DFT results

At the DFT-HSE06 level, Cl6 Cs1 In1 Pb1 [P312] shows an a-axis lattice constant of 7.217 Å, a crystal density of 3.260 g/cm³, a nearest-neighbor distance averaged over all atoms of 2.690 Å, a shortest Pb–neighbor distance in the first coordination shell of 2.905 Å and a longest Pb–neighbour distance in the first coordination sphere of 2.905 Å.

At the DFT-r2SCAN level, Ba1 In2 O4 [Fd3̄m] (under 3 GPa) shows an a-axis lattice constant of 9.579 Å, a crystal density of 6.513 g/cm³, a nearest-neighbor distance averaged over all atoms of 2.240 Å, a shortest O–neighbor distance in the first coordination shell of 2.208 Å, a longest O–neighbour distance in the first coordination sphere of 2.431 Å and a volumetric strain of -2.315 %.

At the rVV10 level, Se4 Sn2 Ta1 Te2 [C2/m] (under biaxial strain of +1% in the (001) plane) shows an a-axis lattice constant of 14.19 Å, a lattice parameter b of 3.858 Å, a lattice parameter c of 9.534 Å, a crystal density of 6.384 g/cm³, a nearest-neighbor distance averaged over all atoms of 2.731 Å and a shortest Se–neighbor distance in the first coordination shell of 2.653 Å.

At the DFT-r2SCAN level, ordered Si₀.₅Ge₀.₁₂₅Sn₀.₃₇₅ [P2] (-1.2% [001] uniaxial strain) shows an a-axis lattice constant of 5.888 Å, a lattice parameter b of 5.942 Å, a lattice parameter c of 5.808 Å, a crystal density of 4.422 g/cm³, a nearest-neighbor distance averaged over all atoms of 2.484 Å and a shortest Sn–neighbor distance in the first coordination shell of 2.575 Å.

According to DFT-r2SCAN, Mo1 Ta1 W2 [Immm] (under 4 GPa) has an a-axis lattice constant of 3.173 Å, a lattice parameter b of 4.475 Å, a lattice parameter c of 9.033 Å, a crystal density of 16.69 g/cm³, a nearest-neighbor distance averaged over all atoms of 2.733 Å and a shortest Ta–neighbor distance in the first coordination shell of 2.743 Å.

At the DFT-PBEsol level, Ag1 S2 Y1 [P3m1] shows an a-axis lattice constant of 4.002 Å, a lattice parameter c of 6.428 Å, a crystal density of 4.858 g/cm³ and a nearest-neighbor distance averaged over all atoms of 2.529 Å.

According to DFT-r2SCAN, Co3 Ni1 Rh2 [C2/m] (+1% [001] uniaxial strain) has an a-axis lattice constant of 8.422 Å, a lattice parameter b of 2.597 Å, a lattice parameter c of 7.288 Å, a crystal density of 10.13 g/cm³, a nearest-neighbor distance averaged over all atoms of 2.527 Å and a shortest Rh–neighbor distance in the first coordination shell of 2.537 Å.

At the r2SCAN+rVV10 level, hexagonal molybdenum ditelluride (+0.5% [112̄0] uniaxial strain) shows an a-axis lattice constant of 3.547 Å, a lattice parameter c of 14.19 Å, a crystal density of 7.518 g/cm³, a nearest-neighbor distance averaged over all atoms of 2.723 Å, a shortest Mo–neighbor distance in the first coordination shell of 2.723 Å and a longest Mo–neighbour distance in the first coordination sphere of 2.727 Å. When unstrained MoTe2 (2H, P63/mmc) is measured, a = 3.519, c = 13.964 Å (slightly Te-deficient, MoTe2-x with x 0.01 to 0.1). When unstrained MoTe2 (hexagonal, P63/mmc) is measured, the density is 7.7 g/cm³ (298 K).